Computed values

Crystal, Symmetry, Theory, Volume [Å³ per atom]
ordered Cs₀.₅K₀.₅Se, "Pmc2₁, #26", r²SCAN+rVV10, 33.0
AgZn2AlO4, Pmn21, r2SCAN, 12.2